Simulation summary

[LDA] cubic intermetallic NaBi2 (Fd-3m) (remark: doubtful): DOS within ~0.2 eV of E_F = 0.635 states/eV per atom